Calculated properties

At the r2SCAN+D3(BJ) level, MoP2 (C2/m) (-3% biaxial strain in the (001) plane) (remark: doubtful: the average over energy may be far from the value at the Fermi level itself, and can even change the other way) shows a D(E) averaged from about 0.2 eV below to about 0.2 eV above E_F of 0.175 states/eV per atom.